## SiSbTe3 [P1]
rev-vdW-DF2 results
volume per atom: 29.6 Å³/atom

## trigonal Ni₃CuAl₂ [No. 156], +2.4% (11-20) biaxial strain
EAM (force field) results
remark: doubtful: it relaxed to a cell whose proportions differ from the given one's by over 8%
volume per atom: 13.2 Å³/atom